formula & symmetry & case & method & remark & result \\
\hline
acid dissociation [TaOF3(OH)(H2O)]⁻ ⇌ [TaOF3(OH)2]²⁻ + H⁺ in aqueous solution & - & - & ωB97M-V/C-PCM//B3LYP-D4 with no outer waters and a literature proton hydration energy & the same calculation in ωB97M-V/SMD missed its lab check & negative base-10 logarithm of the acid dissociation constant at 25 °C 9.8 \\
electron-induced ion-pair dissociation of gaseous Ir(SiH3)(CO)3 into CO⁺ and Ir(SiH3)(CO)2⁻ & - & - & PBE0-D3(BJ)//ωB97X-D3(BJ) & not checked against measurements & thermodynamic threshold (T = 0 K) 13.93 eV \\
Ga,F-codoped monoclinic ZrO2 (P21/c) with Ga on 3.12% of cation sites and F on 1.56% of anion sites & - & no applied stress, one SQS realization with cell contents Zr31GaO63F & DFT-HSE06 & not checked against measurements & orientationally averaged ε_∞ 4.47 \\
the aqueous cleavage of the Si-Si bond of Si(SiH3)2(OH)-SiH3 (a cluster model of silicon) by F⁻ with NH4⁺ & - & 3 further explicit waters, etchant at 1 mol/L, its parts already together, associative path & PBE0-D3(BJ)/SMD//B3LYP-D4 & this method missed its lab check; the change with temperature is unreliable & log10 of the pseudo-first-order Eyring rate constant per bond in s⁻¹ at 80 °C and 1 mol/L preassociated etchant 1.1 \\
the gas-phase reaction Zn(CF3)Cl → Zn(CF3) + Cl & - & - & ωB97M-V//PBE0-D3(BJ) & - & bond strength as the dissociation enthalpy at T = 298 K 440.7 kJ/mol; ΔG_rxn at 298 K and 1 bar 400 kJ/mol; ΔG_rxn at 500 K and 1 bar 371 kJ/mol; ΔG_rxn at 700 K and 1 bar 342 kJ/mol \\
V(NEtMe)4 adsorbed on hydroxylated α-Al2O3(0001), with 15.3 bridging OH per nm² & - & molecular adsorption, coverage 0.73 nm⁻² & r2SCAN+rVV10 & - & total Bader charge summed over the adsorbate atoms, net of nuclear charge 0.00 e; adsorption-induced vacuum level shift 0.02 eV; modulus of the adsorbate's Hirshfeld-projected spin magnetic moment 1.03 μ_B \\
gaseous OSiMe3 & - & name: trimethylsiloxyl radical & B2GP-PLYP-D3(BJ)//ωB97X-D3(BJ) & - & EA_ad 2.96 eV \\
[Pb(HO2)(H2O2)(OH)(H2O)](aq) & - & seesaw, singlet, ligand bound by 1 O and 1 OH, protonated at O ×2 and coordinated O; ligand, in any protonation state: peroxide & B3LYP-D4/C-PCM with 12 explicit outer waters & - & average distance from lead to the oxygen donor atoms of the ligand 2.332 Å; mean bond length from Pb to the ligand's OH 2.791 Å; average Pb–O distance to the hydroxo ligands 2.318 Å; average Pb–OH₂ bond length 2.555 Å; n_HB donated to outer-shell waters 3; H-bond count with outer waters (solute as acceptor) 5 \\
Si(001)-2×1 with adsorbed H on all spectator sites & - & band of the bend of GeH bonded to Ge and two Si (2 modes per cell) at the reacting site after the step SnH4(g) → SnH3* + H* (at the two atoms of one dimer (bare Ge and bare Ge)), 2.4 nm² per periodic cell & r2SCAN+rVV10 & the product may have lower forms & harmonic band position averaged over modes with intensities as weights 566 1/cm; ω_harm (D in place of H) 404 1/cm \\
2H-aluminum nitride & - & Ta interstitial, defect charge +5, concentration 1e20 cm⁻³, carrier-phonon scattering not included & PBEsol (partly with r2SCAN force constants) + T-matrix and Boltzmann transport & the same calculation in r2SCAN missed its lab check on dopants that give free carriers; the defect's scattering is probably a little low & avg. phonon-defect scattering rate (ΔIFC only, f = 2 THz) 1.3 ns⁻¹; avg. phonon-defect scattering rate (ΔIFC only, f = 3 THz) 12 ns⁻¹; avg. phonon-defect scattering rate (ΔIFC only, f = 4 THz) 220 ns⁻¹; avg. phonon-defect scattering rate (ΔIFC only, f = 6 THz) 190 ns⁻¹; avg. phonon-defect scattering rate (ΔIFC only, f = 8 THz) 300 ns⁻¹; avg. phonon-defect scattering rate (ΔIFC only, f = 12 THz) 390 ns⁻¹ \\
gas-phase ion-pair formation e⁻ + HNiPr2 → NHiPr⁺ (rearranged) + iPr⁻ + e⁻ & - & parent molecule: diisopropylamine & CCSD(T)//ωB97X-D3(BJ) & not checked against measurements & thermodynamic threshold (T = 0 K) 8.58 eV \\
tetragonal (P42/nmc) Hf0.5Zr0.5O2 with Gd on 3.12% of the cation sites and Ta on 3.12% of the cation sites & - & stress-free, one quasi-random Hf15Zr15GdTaO64 cell & r2SCAN+rVV10 & not checked against measurements & pseudocubic lattice parameter, shortest axis 5.071 Å; intermediate edge length of the pseudocubic cell 5.074 Å; longest pseudocubic lattice constant 5.202 Å \\
disilicon dinitride oxide (Si2N2O) & Cmc21 & Zn substitutional on Si, minimum-energy configuration at every charge state & DD-r2SCAN & not checked against measurements & Ω_rel for q = -1 with E_F at the valence-band maximum 11.6 Å³; relaxation volume ΔV_rel of the -1 charge state, Fermi energy at the conduction band edge 1.5 Å³ \\
gaseous MnI(CO) & - & name: carbonyliodomanganese & CCSD(T)//ωB97X-D3(BJ) & not checked against measurements; spin-contaminated; not a one-electron transition, so may not be a spectrum's first strong band; probably a little low, as the bonds to iodine come out too short & EA (vertical) 1.16 eV \\
180° DW on (110) in o-Hf0.5Zr0.5O2 (Pca21) & - & with the tetragonal pattern reversed and the polar layers shifted by half a cell, cations ordered in planes that alternate along c & DFT-PBEsol & not checked against measurements & domain wall energy 711.6 mJ/m²; barrier for rigid one-step wall motion, O staying in its cation tetrahedron 143.5 mJ/m²; polarization step across the wall, oxygen staying in its cation tetrahedron 108.8 μC cm⁻² \\
the reaction HI* + Cl* → HCl* + I* on Ru(0001) precovered with 7.9 Cl per nm² & - & 1.02 nm² cell & harmonic transition-state theory on rev-vdW-DF2 & this method missed its lab check on clean surfaces' barriers; an adsorbed state may be short-lived; the barrier may be too high, as the path starts above the reactants' lowest state & log₁₀(k_1/s⁻¹), forward step, per site with θ = 1 for each adsorbed reactant, T = 200 °C 3.2; log₁₀(k_1/s⁻¹), forward step, per site with θ = 1 for each adsorbed reactant, T = 300 °C 4.6; log₁₀(k_1/s⁻¹), forward step, per site with θ = 1 for each adsorbed reactant, T = 400 °C 5.6 \\
the gas-phase dissociative electron attachment e⁻ + Si(SiMe3)F3 → Si(SiMe3)F2⁻ + F & - & - & r2SCAN-D4//ωB97X-D3(BJ) & not checked against measurements & thermodynamic threshold (T = 0 K) 5.34 eV \\
amorphous 4:1:1 indium-gallium-zinc oxide & - & In atom (bonded to 5 O; to 6 O without the defect; 2.36 Å from the defect) at an O vacancy (charge +2; the missing O was bonded to 3 In and 1 Zn; nearest metals In at 2.4 Å, In at 2.4 Å, In at 2.5 Å, Zn at 2.5 Å and Zn at 3.2 Å) & LAK on r2SCAN geometries & such values missed their lab check, which had only other elements; a learned potential made the glass & ¹¹⁵In quadrupolar coupling constant C_Q 279 MHz \\
a-SiO2 between two Ru(0001) contacts (1.1 extra O/nm²) & - & O atom (bonded to 2 Si at 1.59 to 1.62 Å with an angle of 161°; 5.0 Å into the amorphous SiO2 from the electrode's outer plane) in a stack & PBEsol ΔSCF on r2SCAN geometries & atoms' shifts narrowly missed their lab check; one small model of the interface; the shift's zero is unsure by a few tenths of an eV & O 1s binding energy shift relative to the average in amorphous SiO2 at 3 to 5.5 Å from the metal 0.62 eV; initial-state O 1s binding-energy shift, referenced to the average in the a-SiO2 at 3–5.5 Å from the metal 0.06 eV; screening contribution to the O 1s binding energy shift relative to the average at 3–5.5 Å from the metal in amorphous SiO2 0.56 eV \\
Ce-doped β-Ga2O3 (C2/m, 2.5% of Ga sites substituted, 9.5×10²⁰ cm⁻³) & - & uncharged dopants in a regular array, each next to 6 oxygen atoms, r2SCAN lattice as before doping, SOC ignored & DFT-r2SCAN & not checked against measurements; dopant states pin the Fermi level, so the carrier count is an estimate & electron–dopant coupling strength (RMS matrix element × cell volume, Δk = 0.67 Å⁻¹, 1.19 eV from the CB edge) 26 eV Å³ \\
gas-phase dissociative ionization e⁻ + BCl(NEtMe) → B(NEtMe)⁺ + Cl + 2 e⁻ & - & - & CCSD(T)//ωB97X-D3(BJ) & not checked against measurements & thermodynamic threshold (T = 0 K) 11.79 eV \\
3C-silicon carbide & - & H substitutional on C, q = +1, off-site relaxation to a geometry resembling H_i + neighboring vacancy, w/o free-carrier scattering & PBEsol (partly with r2SCAN force constants) + T-matrix and Boltzmann transport & the same calculation in r2SCAN missed its lab check on dopants that give free carriers; the defect's scattering is probably a little low; may not be converged in the phonon mesh; from a small supercell, whose images affect the defect strongly & phononic thermal conductivity at room temperature with 1 × 10¹⁷ defects per cubic centimeter 480 W/mK; phonon thermal conductivity at room temperature and a defect density of 1 × 10¹⁸ cm⁻³ 458 W/mK; lattice thermal conductivity at room temperature for a defect concentration of 1 × 10¹⁹ cm⁻³ 350 W/mK; k_ph (300 K, defect conc. 1e20 cm⁻³) 171 W/mK \\
rhodium–cesium neutral-atom pair in isolation & - & lowest state found, E_int/V_nn, with V_nn the nuclear repulsion energy & scalar-relativistic r2SCAN & not checked against measurements & V(r)/[Z₁Z₂e²/(4πε₀r)] at a separation of 0.8 Å 0.0153; V(r)/[Z₁Z₂e²/(4πε₀r)] at a separation of 0.9 Å 0.0109; V(r)/[Z₁Z₂e²/(4πε₀r)] at a separation of 1 Å 0.00766; V(r)/[Z₁Z₂e²/(4πε₀r)] at a separation of 1.1 Å 0.00529; V(r)/[Z₁Z₂e²/(4πε₀r)] at a separation of 1.2 Å 0.00361; V(r)/[Z₁Z₂e²/(4πε₀r)] at a separation of 1.3 Å 0.00245 \\
reaction Co(acac)3(g) + SiH3CH3(g) → CoSi(s) + 13/5 CH2CCHCCH(g) + 3 CO2(g) + 83/10 H2(g) & - & acac: acetylacetonate & r2SCAN+rVV10//rev-vdW-DF2 & this method missed its lab check, putting depositions too far uphill & ΔE_el for the reaction 14.70 eV; ΔG at 200 °C with each gas at 1 bar 4.70 eV; ΔG at 300 °C with each gas at 1 bar 3.00 eV; ΔG at 400 °C with each gas at 1 bar 1.29 eV \\
gas-phase dissociative ionization e⁻ + Ta(OEt)3 → Ta(OEt)2 + OEt⁺ (rearranged) + 2 e⁻ & - & - & ωB97M-V//ωB97X-D3(BJ) & not checked against measurements; a ground state's spin is unsure & thermodynamic threshold (T = 0 K) 10.99 eV \\
amorphous 3:1:1 indium-gallium-zinc oxide & - & In atom (bonded to 5 O; 3.17 Å from the defect) at an O vacancy (charge +2; the missing O was bonded to 3 In; nearest metals In at 2.1 Å, In at 2.2 Å, In at 2.3 Å, In at 3.2 Å and In at 3.3 Å) & HSE06 on r2SCAN geometries & such values missed their lab check, which had only other elements; a learned potential made the glass & ¹¹⁵In quadrupolar coupling constant C_Q 207 MHz \\
reaction cyclo[C(CCH)CCHCHCH]* → cyclo[C(C)CCHCHCH]* + CH* on Al/Ni-terminated NiAl(110) & - & - & RPBE//rev-vdW-DF2 & not checked against measurements & ΔE_r (each adsorbed species calculated separately) 0.80 eV \\
wurtzite Al0.67Sc0.33N doped with 16.7% Y on the cation sites & - & (0001) thin film under +2% biaxial strain, one quasirandom Al24Sc16Y8N48 supercell, monodomain state & DFT-PBEsol & not checked against measurements & elastic tensor component C11 237 GPa; elastic tensor component C12 144 GPa; elastic tensor component C13 124 GPa; elastic tensor component C33 126 GPa; elastic tensor component C44 109 GPa \\
low-density amorphous InGaZnO4 (5.53 g/cm³) & - & O atom (of those within 4 Å) whose 1s level changes most at an O vacancy (charge +2) & LAK with a full core hole on r2SCAN geometries & such values missed their lab check; a learned potential made the glass; some sites include a lasting rearrangement of the glass & max E_centroid across 16 sites for O K-edge XAS (528–548 eV, 1 eV broadening, calibrated on the measured ZnO peak) 539.09 eV; site-to-site variation (1σ) in the O K-edge XAS centroid energy across 16 sites 0.32 eV; avg. O K-edge XAS ΔE_onset (16 sites, ref. same atom without defect) -0.10 eV; O K-edge XANES onset shift vs. the same atom without the defect (min of 16 sites) -1.27 eV; shift in the O K-edge onset energy relative to the same atom in the defect-free structure, highest value among 16 sites 0.67 eV; standard deviation (1σ) of the O K-edge absorption onset shift over 16 sites 0.58 eV \\
bare monoclinic HfO2(001) & - & ordered monolayer of the carboxylic acid C5H10O2 (R-COOH → RCOO* + H*, R = butyl, H* on a surface anion), 3.79 molecules per nm², 1 per cell & rev-vdW-DF2 & this kind of calculation missed its lab check; such tilts were far too large; includes a rearrangement of the surface & tilt angle of the tails relative to the surface normal 56 ° \\
gas-phase reaction CH3CHCHCCH → CH3CCCCH + H2 & - & - & ωB97M(2)//PBE0-D3(BJ) & not checked against measurements & ΔH_rxn at 298 K 162.7 kJ/mol \\
gas-phase reaction ZnCl2 + H2O2 → Zn(OOH)Cl + HCl & - & - & collision-limit rate theory on ωB97M-V//ωB97X-D3(BJ) & this method missed its lab check on rates; no saddle was found, and the real rate may be far lower & log10 per-collision reaction probability (upper bound, 100 °C, high-pressure limit) -12.0; log10 per-collision reaction probability (upper bound, 200 °C, high-pressure limit) -9.3; log10 per-collision reaction probability (upper bound, 300 °C, high-pressure limit) -7.5; log10 per-collision reaction probability (upper bound, 400 °C, high-pressure limit) -6.3 \\